First-principles data

Crystal  Space group  Case  Theory  O Bader charge averaged over 3 atoms located 2.1 Å from the center of the defect [e]  Bader charge of one Si atom 2.5 Å from the defect center [e]  Bader charge of one O atom 3.0 Å from the defect center [e]  Bader charge of one O atom 3.3 Å from the defect center [e]  Bader charge of one Si atom 3.3 Å from the defect center [e]  Bader charge of one O atom 3.4 Å from the defect center [e]
α-quartz SiO2  P3221  Al on Si's site next to F on O's site, charge 0  r2SCAN meta-GGA  -1.61  3.24  -1.60  -1.61  3.23  -1.61